DFT results

Q: What does HSE06 hybrid DFT give for orthorhombic W$_{2}$K$_{2}$O$_{7}$ [Cmce]?
A: The calculated band gap is 5.5 eV.

Task: estimate the r2SCAN meta-GGA result for monoclinic Cu$_{4}$BiAg$_{2}$O$_{8}$ [P2/c].
Answer: bulk modulus 83 GPa

Task: estimate the r2SCAN meta-GGA result for monoclinic Ca$_{2}$HgO$_{4}$ [C2/m].
Answer: energy above competing phases 14 meV/atom

Q: What does r2SCAN meta-GGA give for hexagonal AlNi$_{6}$Nb [P6$_{3}$/mmc]?
A: The bulk modulus is 216 GPa.

Q: What does r2SCAN meta-GGA give for a (20-21) slab of hexagonal GaPt [P6$_{3}$/mmc]?
A: The surface energy is 1.3 J/m².

Task: estimate the HSE06 hybrid DFT result for Cu3ZnInSnO6 [P-6c2].
Answer: net magnetic moment 0.0 μB per atom

Task: estimate the r2SCAN+rVV10 result for tetragonal Zn$_{2}$CdMgTe$_{4}$ [I-4].
Answer: density 5.22 g/cm³, energy above competing phases 10 meV/atom and cohesive energy 2.71 eV/atom

Q: What does DFT (PBEsol) give for a (001) slab of orthorhombic Ga$_{4}$La$_{3}$Ca [Pmmn]?
A: The surface energy is 0.5 J/m².